DFT results

## intermediate 1 for oxidative attack of H2O2 on the In-As bond of In(OH)2(H2O)-AsH2 (InAs model cluster) in aqueous solution, no further explicit waters, etchant at 1 mol/L, multistep oxidation; at this point: with the bond whole and no new group other than water on the metal after the oxidant has split
ωB97M-V/SMD//B3LYP-D4 results
Wiberg bond index (WBI) for the In-As bond to the departing group: 0.70
IAO net charge q(In) of the central atom: 1.43 e
charge of the departing As atom in the intrinsic atomic orbital basis: 0.84 e